Formula	Symmetry	Case	Theory	Remark	Result
Eu2Ir3Pb5	Cmc21	-	PBE+U	-	largest single-site spin moment (m_max) 6.740 Bohr magnetons
Li3Cr3TiO8	C2/m, no. 12	-	PBE+U	-	largest single-site spin moment (m_max) 2.920 Bohr magnetons
MnRu15Al4	P4/mmm, no. 123	-	PBE	-	largest single-site spin moment (m_max) 1.950 Bohr magnetons
Sr2MnAs2	Cmcm, no. 63	-	PBE	-	largest single-site spin moment (m_max) 3.080 Bohr magnetons
Cr2AlVSe6	R3, no. 146	keeping the Cr2AlNbSe6 lattice	PBE	-	largest single-site spin moment (m_max) 3.382 Bohr magnetons
Ba4AlFeNb2O12	Amm2, no. 38	ε_[010] = +4.5%, uniaxial	PBE	-	largest single-site spin moment (m_max) 3.901 Bohr magnetons; strain energy 15.18 meV atom⁻¹; uniaxial stress σ (positive in tension) 7.636 GPa
ScCrB2	P63/mmc, no. 194	-	PBE	-	largest single-site spin moment (m_max) 0.000 Bohr magnetons
MnZnPCl	-	freestanding sheet	PBEsol	not the ground state	largest single-site spin moment (m_max) 4.249 Bohr magnetons
AgAuNi2F6	Cmcm	-	r2SCAN	-	largest single-site spin moment (m_max) 1.740 Bohr magnetons
SnGeRhVTe6	-	freestanding sheet, strained +1.2% along both in-plane axes	PBEsol+U	-	largest single-site spin moment (m_max) 2.138 Bohr magnetons
ordered NbZr0.5Ti0.5O4	Pmm2, no. 25	-	PBEsol	-	largest single-site spin moment (m_max) 0.634 Bohr magnetons
NaLaFeTaO6	F-43m	at 6 GPa	PBEsol+U	-	largest single-site spin moment (m_max) 4.306 Bohr magnetons